| compound | space group | theory | remark | top zone-centre optical mode [cm^-1] |
|---|---|---|---|---|
| MnPd2 | C2/m | r2SCAN meta-GGA | not the ground state; without LO-TO splitting | 216 |